Q: What does PBEsol on HSE06 geometries give for Al-site Hf in aluminium nitride (AlN) (charge 0, spin 1/2, about Cs symmetry, nucleus: N with 4 Al at 1.87 to 1.90 Å, 3.55 Å from the atom with the most spin)?
A: The isotropic ¹⁴N hyperfine coupling a is 27.0 MHz, the axial ¹⁴N hyperfine coupling b (A∥ = a + 2b) is 1.34 MHz, the quadrupole coupling eQVzz/h of ¹⁴N is 0.08 MHz and the net spin on the atom (in its Voronoi cell) is 0.043 electrons.

Q: What does PBEsol on HSE06 geometries give for As on N's site next to B on Ga's site in wurtzite GaN [P63mc] (charge +1, spin 1/2, about Cs symmetry, nucleus: N with 1 B at 1.57 Å and 3 Ga at 2.01 to 2.06 Å, 2.87 Å from the atom with the most spin, mean of 3 alike)?
A: The isotropic ¹⁴N hyperfine coupling a is 8.58 MHz, the axial ¹⁴N hyperfine coupling b (A∥ = a + 2b) is 4.06 MHz, the quadrupole coupling eQVzz/h of ¹⁴N is -0.82 MHz and the net spin on the atom (in its Voronoi cell) is 0.080 electrons.

Q: What does r2SCAN on HSE06 geometries give for the C-C pair (C$_{\mathrm{N}}$–C$_{\mathrm{N}}$) in c-boron nitride (charge -1, spin 1/2, about C2v symmetry, nucleus: N with 4 B at 1.56 to 1.59 Å, 2.58 Å from the atom with the most spin, mean of 2 alike) (remark: in a test radical the isotropic part was over 25% off the all-electron value)?
A: The isotropic ¹⁴N hyperfine coupling a is 8.22 MHz and the axial ¹⁴N hyperfine coupling b (A∥ = a + 2b) is 2.33 MHz.

Task: estimate the HSE06 result for N on O's site next to Y on Zr's site in ZrSiO4 [I41/amd] (charge 0, spin 1, about Cs symmetry, nucleus: N with 1 Si at 1.78 Å, 1 Zr at 2.26 Å and 1 Y at 2.69 Å, part of the defect and with the most spin).
Answer: isotropic ¹⁴N hyperfine coupling a 19.2 MHz, axial ¹⁴N hyperfine coupling b (A∥ = a + 2b) -20.9 MHz, quadrupole coupling eQVzz/h of ¹⁴N -5.38 MHz, field-gradient asymmetry η 0.01, net spin on the atom (in its Voronoi cell) 1.696 electrons and net s spin on the atom (in its PAW sphere) 0.036 electrons